symmetric (552)[11̄0] tilt boundary of a β-Sn bicrystal / r2SCAN meta-GGA (remark: r2SCAN puts another bulk phase lower; may depend on the cell's size; the boundary is a wide layer) / d_min(Sn-Sn) 2.93 Å